Formula & System & Functional & Remark & Result \\
\hline
α-cristobalite SiO2(101) with 4.9 single silanols per nm² & C atom (in a molecule with no bond to the surface; bonded to 2 H, O and C; one of 3 alike) of intact adsorbed Sb(OEt)3, coverage 0.61 per nm² & r2SCAN on r2SCAN+rVV10 geometries & - & atoms-in-molecules (AIM) charge on C in the ground state 0.46 e; initial-state ΔBE(C 1s) range across like atoms (max − min) 0.10 eV \\
hydroxylated monoclinic HfO2(-111), with 2.3 terminal OH, 2.3 bridging OH and 2.3 H2O per nm² & C atom (bonded to H and 2 C; one of 5 alike) of intact adsorbed aniline, coverage 0.76 per nm² & r2SCAN on r2SCAN+rVV10 geometries & - & atoms-in-molecules (AIM) charge on C in the ground state -0.01 e; final-state partial charge on C from Bader analysis, including the charge of the core hole -1.26 e; extra electrons in the adsorbate's Bader volumes with the core hole relative to the ground state (overestimate of charge transfer) 0.11; initial-state ΔBE(C 1s) range across like atoms (max − min) 0.19 eV \\
amorphous Al$_{2}$O$_{3}$ with 7.2 OH groups/nm² & C atom (in C16H41HfN4; bonded to 2 H, N and C; C-N 1.47 Å, C-C 1.53 Å) of reacted Hf(NEt2)4 (turned into C16H41HfN4 (with H from the slab, on O)), adsorbed at an areal density of 0.45/nm² & r2SCAN on r2SCAN+rVV10 geometries & one small patch, and a learned potential made the glass; the surface is metastable, as it has a lower form; other products may be lower & atoms-in-molecules (AIM) charge on C in the ground state 0.36 e; final-state partial charge on C from Bader analysis, including the charge of the core hole -0.74 e; extra electrons in the adsorbate's Bader volumes with the core hole relative to the ground state (overestimate of charge transfer) 0.08 \\
bare β-Si$_{3}$N$_{4}$ (0001) surface & C atom (bonded to 3 H and C; C-C 1.53 Å) of intact adsorbed Ru(EtCp)2, adsorbed at an areal density of 0.67/nm² & r2SCAN on r2SCAN+rVV10 geometries & the surface is metastable, as it has a lower form; partly dissociated, with a bond stretched by over 18% & atoms-in-molecules (AIM) charge on C in the ground state 0.00 e; final-state partial charge on C from Bader analysis, including the charge of the core hole -1.09 e; extra electrons in the adsorbate's Bader volumes with the core hole relative to the ground state (overestimate of charge transfer) 0.18 \\
p(2×2) asymmetric-dimer reconstruction of clean Ge(100) & C atom (in C5H5; bonded to H and 2 C; C-C 1.36 to 1.45 Å; one of 2 alike) of the adsorbed product of the step MgCp2 → Mg(C5H5)* + C5H5*, adsorbed at an areal density of 0.78/nm² & r2SCAN on r2SCAN+rVV10 geometries & the product may have lower forms & atoms-in-molecules (AIM) charge on C in the ground state -0.12 e; final-state partial charge on C from Bader analysis, including the charge of the core hole -1.24 e; extra electrons in the adsorbate's Bader volumes with the core hole relative to the ground state (overestimate of charge transfer) 0.34; initial-state ΔBE(C 1s) range across like atoms (max − min) 0.09 eV \\